DFT results

Task: estimate the LDA result for zinc-blende indium monoantimonide.
Answer: computed gap between the highest occupied and lowest unoccupied levels 0.000 eV

Q: What does rVV10 give for neutral Cu_As in CuAsSe2 (Pnma) (32-atom cell)?
A: The computed gap between the highest occupied and lowest unoccupied levels is 0.000 eV.

Task: estimate the HSE06 result for Lu_Pd in cubic palladium diselenide (1 in 8).
Answer: computed gap between the highest occupied and lowest unoccupied levels 0.000 eV

Q: What does PBEsol give for neutral Va_Sb in ordered InP0.75Sb0.25 (Pmm2) (32-atom cell)?
A: The computed gap between the highest occupied and lowest unoccupied levels is 0.000 eV.

Q: What does DD-PBE0 give for neutral Va_Sn in CdSnGeO5 (C2/c) (32-atom cell)?
A: The computed gap between the highest occupied and lowest unoccupied levels is 0.000 eV, the total spin magnetic moment of the cell is 4 μB and the maximum local spin moment is 0.909 μB.

Q: What does r²SCANh give for Sn_Fe in LiMgFeO3 (C2) (1 in 8) (remark: doubtful: the k-mesh, or the interpolation on it, may be too coarse)?
A: The computed gap between the highest occupied and lowest unoccupied levels is 0.249 eV.

Q: What does LDA give for Sn_P (site 4 of 5) in In4Al2NP5 (Pm) (1 in 10)?
A: The computed gap between the highest occupied and lowest unoccupied levels is 0.000 eV.

Task: estimate the r²SCAN+D3(BJ)-ATM result for In6N3PAs2 (Cm).
Answer: computed gap between the highest occupied and lowest unoccupied levels 0.000 eV

Q: What does r2SCAN give for a neutral As vacancy in SrAl2As2 (P63/mmc) (40-atom cell) (remark: doubtful: the moment doesn't fit the electron count, so bands are partly filled on this k-mesh)?
A: The computed gap between the highest occupied and lowest unoccupied levels is 0.000 eV.

Q: What does HSE06 give for AgCd2GaSe4 (Pm)?
A: The computed gap between the highest occupied and lowest unoccupied levels is 0.049 eV.

Q: What does HSE06 give for Mg2Hg3Zn2SbTe6 (P1) (middle pair)?
A: The computed gap between the highest occupied and lowest unoccupied levels is 0.000 eV.

Task: estimate the r²SCAN+rVV10 result for neutral Va_Si in ordered Ge0.875Si0.125 (Pm) (32-atom cell) (remark: doubtful: the moment doesn't fit the electron count, so bands are partly filled on this k-mesh).
Answer: computed gap between the highest occupied and lowest unoccupied levels 0.000 eV

Task: estimate the HSE06+D3(BJ) result for C_Se (3-fold site) in laitakarite (Bi4Se3) (R-3m) (1 in 12).
Answer: computed gap between the highest occupied and lowest unoccupied levels 0.000 eV

Task: estimate the HSE06 result for P_O (site 2 of 3) in magnesium monoxide (Ibam) (1 in 24).
Answer: computed gap between the highest occupied and lowest unoccupied levels 1.675 eV, total spin magnetic moment of the cell 1 μB and maximum local spin moment 0.437 μB

Task: estimate the HSE06 result for As_Zn in ZnN6 (C2) (1 in 4).
Answer: computed gap between the highest occupied and lowest unoccupied levels 2.007 eV, total spin magnetic moment of the cell 1 μB and maximum local spin moment 0.256 μB

Task: estimate the r2SCAN result for Ra2Si (Fm-3m).
Answer: computed gap between the highest occupied and lowest unoccupied levels 0.074 eV

Task: estimate the PBEsol result for neutral Ge_Co in TiMnCoGe (F-43m) (32-atom cell) (remark: doubtful).
Answer: computed gap between the highest occupied and lowest unoccupied levels 0.000 eV

Q: What does PBEsol give for N substituting for Si (site 1 of 4) in Ge3Si (P3m1) (1 in 12)?
A: The computed gap between the highest occupied and lowest unoccupied levels is 0.000 eV.

Task: estimate the HSE06 result for neutral Va_Ta (site 2 of 2) in ordered Ta0.5Nb0.5P (C2) (36-atom cell).
Answer: computed gap between the highest occupied and lowest unoccupied levels 0.000 eV

Task: estimate the LAK result for In5Ga3As4Sb4 (P1).
Answer: computed gap between the highest occupied and lowest unoccupied levels 0.000 eV

Q: What does optB86b-vdW give for Ti4PdS8 (F-43m)?
A: The computed gap between the highest occupied and lowest unoccupied levels is 0.000 eV.

Task: estimate the HSEsol result for Sb_Te in MgZn3Se3Te (P3m1) (1 in 4).
Answer: computed gap between the highest occupied and lowest unoccupied levels 0.000 eV

Q: What does mBJ give for neutral Va_Si (site 4 of 6) in ordered Sn0.1Ge0.3Si0.6 (Cm) (30-atom cell) (remark: doubtful: the moment doesn't fit the electron count, so bands are partly filled on this k-mesh)?
A: The computed gap between the highest occupied and lowest unoccupied levels is 0.000 eV.

Q: What does LDA give for Te substituting for P in Hg2SnSiP4 (I-4) (1 in 16)?
A: The computed gap between the highest occupied and lowest unoccupied levels is 0.000 eV.